Computed values

PBEsol ΔSCF on r²SCAN+rVV10 geometries run on hydroxylated m-HfO2(-111) surface with terminal OH, bridging OH and H2O coverages of 2.3, 2.3 and 2.3 nm⁻², surface O atom (bonded to H and Hf, and to Hf of the adsorbate; donating an H bond to O; 0.3 Å below the adsorbate-free surface's top heavy atom; one of 2 alike) beside reacted Hf(NEtMe)4 (turned into C12H33HfN4 (with H from the slab, on Hf and O)), surface coverage 0.76 nm⁻² (remark: its lab check passed, but had no case like this; other products may be lower) finished: binding energy E_b of the oxygen 1s level with respect to the vacuum level of the surface without adsorbates (calibrated to one measured line) = 535.72 eV, ΔBE(O 1s) vs. the substrate peak = 0.83 eV